Computed values

Task: estimate the r2SCAN+rVV10 result for ZrCl4 on clean tetragonal SrTiO3(001) with an outermost SrO layer (coverage 0.83 × 10¹⁴ cm⁻², molecular state) (remark: the real surface's reconstruction is left out; a bond of the surface opens).
Answer: closest bonding distance of adsorbate Cl to surface Sr 2.98 Å, closest bonding distance of adsorbate Zr to surface O 1.85 Å and largest change in Zr–Cl bond distance upon adsorption 0.160 Å